Calculated properties

Compound	Symmetry	Theory	Plasma frequency [eV]	Rms Fermi velocity [×10⁵ m/s]	Resistivity times mean free path [×10⁻¹⁶ Ω m²]	Lowest plasma frequency [eV]	Highest plasma frequency [eV]	Resistivity times mean free path along best axis [×10⁻¹⁶ Ω m²]
V3W	P4/mmm	r2SCAN	5.65	3.73	6.53	5.15	6.54	4.85
La6BiTe5	No. 12	r2SCAN+rVV10	4.07	5.88	18.2	3.95	4.20	17.5